DFT results

When cubic HfIrCoIn (110) in No. 216 (6.7 Å thin film) is calculated with DFT (PBEsol), the density of states within about 0.2 eV of the Fermi level is 0.746 states/eV per atom.
We ran MACE-MPA-0 (machine-learned potential) on rhombohedral Sn4S7O in No. 160 and found that its formation energy is -0.51 eV per atom.
We ran hybrid DFT (HSE06) on orthorhombic La2Cu2O5 (010) in No. 55 (5.2 Å thin film) and found that its computed band gap is 0.00 eV.
When rhombohedral LaRu2NiGa4 (10-10) in No. 166 (6.0 Å thin film) is calculated with HSE12s (remark: doubtful: it includes the strain energy of another functional's geometry), the surface energy is 1.68 J/m².